Calculated properties

Compound & Space group & Theory & Result \\
\hline
Ni$_4$ErP$_2$ & P4$_2$/mnm & r2SCAN & bare plasma frequency ω$_{pl}$ 2.71 eV; v$_F$,rms 2.26 ×10⁵ m/s; bulk resistivity × electron mean free path 16.9 ×10⁻¹⁶ Ω m²; minimum unscreened plasma frequency 2.48 eV; ħω_p (max) 3.12 eV; resistivity–mean free path product along the best axis 13.1 ×10⁻¹⁶ Ω m² \\
Pt$_3$RhNb & Cmcm & r2SCAN & formation energy -0.59 eV atom⁻¹ \\
PuCa$_2$LiTe$_4$ & P2/m & r2SCAN+rVV10 & average QTAIM charge of Li 0.91 e; average QTAIM charge of Ca 1.47 e; average QTAIM charge of Pu 1.62 e; average QTAIM charge of Te -1.37 e \\
Cr$_2$ThSi$_2$ & I4/mmm & r2SCAN & abs. cross section per particle volume (small sphere in water, 400–700 nm) 11 μm²/μm³; abs. cross section per particle volume (small sphere in water, 700–1350 nm) 3.4 μm²/μm³ \\
CuMoO4 & P-1 & r2SCAN+U & largest on-site spin moment (sphere-integrated) 0.72 μ_B \\
C$_{12}$H$_{24}$MgO$_2$ & P$\bar{1}$ & r2SCAN+rVV10 & mean Bader atomic volume of magnesium 6.5 Å3; mean Bader atomic volume of hydrogen 6.6 Å3; mean Bader atomic volume of carbon 9.4 Å3; mean Bader atomic volume of oxygen 12.8 Å3 \\
Ga$_3$ZnCa$_2$ & Fmmm & r2SCAN & Re(ε) at 633 nm 0.26; imaginary permittivity ε″ at 633 nm 28 \\
CuInTeS & I212121 & r2SCAN+rVV10 & average QTAIM charge of Cu 0.39 e; average QTAIM charge of In 1.03 e; average QTAIM charge of Te -0.51 e; average QTAIM charge of S -0.91 e \\